S8 Se2 Ta2 W3 in Cm; rVV10; cell volume per atom: 19.7 Å^3/atom
Pd1 Ru1 Si3 W1 in Pmm2; DFT-r2SCAN; cell volume per atom: 16.0 Å^3/atom
Cr1 Ni3 S4 in P$\bar{4}$3m; PET-OMat-S (machine-learned potential); cell volume per atom: 17.5 Å^3/atom
Hf1 S2 Ti1 in Imm2; DFT-r2SCAN; cell volume per atom: 16.1 Å^3/atom
Al3 Ir1 Nb2 in P6$_3$/mmc; DFT-r2SCAN; cell volume per atom: 15.4 Å^3/atom
Ca4 Hg1 Mn1 O6 in C2/m; DFT-HSE06; cell volume per atom: 13.3 Å^3/atom
CaRu2As2 in I4/mmm; DFT-PBEsol; cell volume per atom: 17.7 Å^3/atom
Ag1 La3 O6 in P2/m; DFT-r2SCAN; cell volume per atom: 15.5 Å^3/atom
Cu3 Mo2 Pt6 W1 in Cmmm; DFT-r2SCAN; cell volume per atom: 14.3 Å^3/atom
Ag3 Ga1 La2 O6 in C2/m; DFT-HSE06; cell volume per atom: 16.7 Å^3/atom
Ge1 Hf4 Ni1 in I422; MACE-MPA-0 (machine-learned potential); cell volume per atom: 18.8 Å^3/atom
Cu3 Ta4 in P6/mmm; DFT-HSE06; cell volume per atom: 15.3 Å^3/atom
Ga1 P1 Se2 Te2 in P1; MACE-MPA-0 (machine-learned potential); cell volume per atom: 31.5 Å^3/atom
Mg4 S1 Te3 in Amm2; SOGGA; cell volume per atom: 31.3 Å^3/atom
Fe5 Sb4 in I4/m; SevenNet-l3i5 (machine-learned potential) (remark: doubtful: it relaxed to a cell whose proportions differ from the given one's by over 8%); cell volume per atom: 17.2 Å^3/atom
C8 La1 in P6/mmm; DFT-r2SCAN; cell volume per atom: 11.3 Å^3/atom